{"formula": "Al1 Si11 Y16", "sg": "P4̄", "xc": "LDA", "bulk modulus [GPa]": 77}
{"formula": "tantalum oxide tribromide (TaOBr₃)", "sg": "C2/m", "xc": "r2SCAN+rVV10", "bulk modulus [GPa]": 26}
{"formula": "Mg6Cu16Si7-type Hf₆Ni₁₆Ge₇", "xc": "r²SCAN", "bulk modulus [GPa]": 198}
{"formula": "Mg2CoGa2", "sg": "I4/mmm", "xc": "r²SCAN", "bulk modulus [GPa]": 72}
{"formula": "Ba16 Cs1 O16", "sg": "Cmmm", "xc": "PBEsol", "bulk modulus [GPa]": 20}
{"formula": "Au1 Cu1 Pd5 Ru1 Sc8", "sg": "P4/nmm", "xc": "r²SCAN", "bulk modulus [GPa]": 118}
{"formula": "S18 Se8 Ti13", "sg": "P3̄m1", "xc": "r2SCAN+rVV10", "bulk modulus [GPa]": 40}
{"formula": "B4 Mo1 Y1", "sg": "Pbam", "xc": "r2SCAN+rVV10", "bulk modulus [GPa]": 224}
{"formula": "Co2 Mo3 Si3", "sg": "Cmcm", "xc": "r²SCAN", "bulk modulus [GPa]": 242}
{"formula": "Hf1 Mn1 N5 Sc2 U1", "sg": "Cm", "xc": "r²SCAN", "bulk modulus [GPa]": 196}
{"formula": "BaLaSbO", "sg": "P4/nmm", "xc": "r2SCAN+rVV10", "bulk modulus [GPa]": 55}
{"formula": "Ni1 Pt3 Si4", "sg": "Pm", "xc": "r²SCAN", "bulk modulus [GPa]": 188}
{"formula": "Au1 Rh1 Sn3", "sg": "R3m", "xc": "r²SCAN", "bulk modulus [GPa]": 92}
{"formula": "Sc3As", "sg": "Cmcm", "xc": "r²SCAN", "bulk modulus [GPa]": 75}
{"formula": "trivanadium heptaoxide (V₃O₇)", "sg": "Cc", "xc": "r2SCAN+rVV10", "bulk modulus [GPa]": 150}
{"formula": "As3 In4 Sb1", "sg": "P2₁/m", "xc": "r2SCAN+rVV10", "bulk modulus [GPa]": 27}
{"formula": "C3 Mo1 Re4", "sg": "P6̄m2", "xc": "r²SCAN", "bulk modulus [GPa]": 410}
{"formula": "Al1 Ca1 Ge1 N3", "sg": "P2₁", "xc": "r2SCAN+rVV10", "bulk modulus [GPa]": 167}
{"formula": "Hf7C5Bi4", "sg": "P-3m1", "xc": "r²SCAN", "bulk modulus [GPa]": 65}
{"formula": "B7O2N5F2", "sg": "P21", "xc": "r2SCAN+rVV10", "bulk modulus [GPa]": 49}
{"formula": "Hg1 Li2 Sn1 Te4", "sg": "I4̄", "xc": "r²SCAN", "bulk modulus [GPa]": 25}
{"formula": "S5 Sr1 Zn4", "sg": "P2₁3", "xc": "r2SCAN+rVV10", "bulk modulus [GPa]": 63}
{"formula": "Al8 Cu4 Hf1", "sg": "I4/mmm", "xc": "r²SCAN", "bulk modulus [GPa]": 126}
{"formula": "Fe1 La2 Pd6", "sg": "Fm3̄m", "xc": "r²SCAN", "bulk modulus [GPa]": 116}
{"formula": "Ga1 In3 Ir4 W4", "sg": "P4̄3m", "xc": "PBEsol", "bulk modulus [GPa]": 215}
{"formula": "Ir1 O4 Sr1", "sg": "C2/c", "xc": "r²SCAN", "bulk modulus [GPa]": 74}
{"formula": "Cd1 Hg1 P4", "sg": "P2₁/c", "xc": "r2SCAN+rVV10", "bulk modulus [GPa]": 64}
{"formula": "CoRuGa2", "sg": "Fm-3m", "xc": "r²SCAN", "bulk modulus [GPa]": 187}
{"formula": "Lu4BiSb3", "sg": "Pm-3m", "xc": "r2SCAN+rVV10", "bulk modulus [GPa]": 68}
{"formula": "Lu1 N3 W1", "sg": "C2/c", "xc": "LDA", "bulk modulus [GPa]": 79}
{"formula": "Cs1 Hf12 N15", "sg": "P6̄2m", "xc": "r²SCAN", "bulk modulus [GPa]": 94}
{"formula": "C1 Hf1 Mg2 N4 Ti2", "sg": "R3m", "xc": "LDA", "bulk modulus [GPa]": 226}